Simulation summary

* Ti-for-Al substitution at the Σ7 [-111] (321) symmetrical tilt GB of NiAl (CsCl prototype), 1.09 solutes per nm² of boundary: r²SCAN (remark: not checked against measurements) segregation energy from the same sort of site in bulk NiAl (negative if bound) at the most stable site -0.35 eV